Simulation summary

| compound | functional | entropy of activation at 298 K with respect to the free reactants (singlet channel, 1 bar standard state) [J/(mol K)] | ZPE contribution to ΔH‡ relative to the separated reactants on the singlet surface [kJ/mol] |
|---|---|---|---|
| reaction of Ta(CH<sub>3</sub>O)<sub>3</sub>Cl<sub>2</sub> with CH<sub>3</sub>OH to form Ta(CH<sub>3</sub>O)<sub>4</sub>Cl and HCl in the gas phase | ωB97X-D3(BJ) | -166.2 | -5.1 |